Within r2SCAN+rVV10, manganese at the scandium position (MnSc) in AlO$_3$Sc perovskite [Pnma] (on 1 of 8 sublattice sites) (remark: doubtful: the cell isn't fully relaxed) is found to have a total magnetization of the cell of 4 μB and a highest spin magnetic moment among all atomic sites of 3.487 μB.

An atomically thin sheet of Hf$_2$PtSe$_3$Te$_3$ was studied in DFT (LDA), where its conduction band minimum below the vacuum level equals 4.78 eV.

LiLa2AuO2Te2 [P-4m2] was studied in DFT-r2SCAN, where its length of lattice vector a equals 4.240 Å and its c-axis lattice parameter equals 9.691 Å.

Within DFT-r2SCAN, Au substituting for Rh in Ca2Rh3As [R-3m] (1 in 12) is found to have an electronic DOS in a window of about ±0.4 eV centered on the Fermi energy of 0.471 states/eV per atom.